Computed values

[DFT (r2SCAN)] WCrB (#62), neutral tungsten-site vacancy (V_W), 24 atoms per supercell: DOS near E_F (about ±0.4 eV) = 0.521 states/eV per atom
[HISS] Rb2PdF3Cl(110) (#38), 5.3 Å slab: electron affinity χ = 2.1 eV
[r2SCAN+D3(BJ)] NaCaP (F-43m), (110) surface, 4.7 Å film: electron affinity χ = 2.2 eV
[HISS] CoIn2(100) (#70), 3.9 Å slab: DOS near E_F (about ±0.2 eV) = 0.296 states/eV per atom, highest spin moment of any atom = 1.905 μB
[DFT (LDA)] SnGeSb4Te8 (#12), 2D form, 1L: directionally averaged hole effective mass (harmonic mean) = 0.422 m₀
[r2SCAN+D3(BJ)-ATM] CsH4AlO2F4 (C2/c), neutral H vacancy (site 2 of 2), 24-atom cell, from the pure elements: E_f = 3.5 eV
[HSE03] Ti3In(111) (#221), 9.5 Å slab (remark: doubtful: it includes the strain energy of another functional's geometry): E_surf = 1.8 J/m²
[mBEEF] In2TeMoO8(010) (#65), 6.9 Å slab: electron affinity χ = 4.9 eV
[DFT-PBEsol] La6CoZn2 (#189), gallium at the zinc position (Ga_Zn), site fraction 1/6: DOS near E_F (about ±0.4 eV) = 1.168 states/eV per atom
[hybrid DFT (HSE06)] LaAlGeO5 (C2/c): mean Ge–neighbor distance (4 nearest neighbors) = 1.751 Å
[DFT-PBEsol] Mg4MnPd5(110) (#123), 6.4 Å slab (remark: not the ground state): net magnetic moment μ = 0.4 μ_B/atom
[r2SCAN+rVV10] SrNi2Sb2 (P4/nmm): DOS near E_F (about ±0.4 eV) = 0.570 states/eV per atom
[DFT (r2SCAN)] ZrTa7Co2Ni2 (#35): DOS near E_F (about ±0.4 eV) = 0.866 states/eV per atom, enthalpy of mixing ΔH_mix from the Cmme end members Ta4CoNi and Zr4CoNi = 10.81 meV atom⁻¹
[MACE-MPA-0 (machine-learned potential)] Zr4Nb2C3N3 (C2/m), neutral C-on-N antisite (site 1 of 2), 36-atom cell, from the pure elements: E_f = 1.5 eV
[DFT (r2SCAN)] Mg3Zn5Se4Te4 (Pm), Br substituting for Te (site 3 of 4), 1 in 8: ΔE_sub = 0.9 eV
[v2-sregTM] BaRuIrGe2 (#119), neutral ruthenium-site vacancy (V_Ru), 25 atoms per supercell: DOS near E_F (about ±0.4 eV) = 0.440 states/eV per atom
[DFT (r2SCAN)] Ti2NbC2N (#107): unit-cell parameter a = 3.081 Å, c = 13.07 Å, ρ = 6.063 g cm⁻³, mean NN distance = 2.127 Å, minimum nearest-neighbour distance = 2.088 Å
[DFT (r2SCAN)] Sn4S5 (I4/m): lowest Γ-point phonon frequency excluding acoustic modes (imaginary reported as negative) = 58.31 cm-1
[PBEsol+D3] MgZnSe2 (Pmc21) (remark: doubtful: it includes the strain energy of another functional's geometry): formation enthalpy = -0.9 eV/atom
[WC] MgTi5Ni6 (#12), neutral antisite magnesium on the titanium sublattice (Mg_Ti) (site 3 of 3), 24-atom supercell, referenced to the pure elements (remark: doubtful: it includes the strain energy of another functional's geometry): E_f = -0.1 eV
[r2SCAN+D3(BJ)] PtSn2Nb2S10 (#8), 2D form, 1L: mean NN distance = 2.426 Å, vertical distance between the top and bottom atoms = 3.155 Å, unit-cell parameter a = 3.565 Å, b-axis lattice constant = 31.86 Å
[DFT-PBEsol] Rb2AgCl7(010) (#12), 10.3 Å slab: electron affinity χ = 6.0 eV
[DFT-PBEsol] IrNi (#141): elastic constant C13 = 239.6 GPa, elastic constant C33 = 504.0 GPa, elastic constant C44 = 185.4 GPa, Poisson's ratio (Voigt–Reuss–Hill average) = 0.298, polycrystalline longitudinal sound velocity = 5.494 km/s, v_t (polycrystal) = 2.946 km/s
[DFT-PBEsol] CdSnWO6(100) (#102), 7.3 Å slab: electron affinity χ = 5.2 eV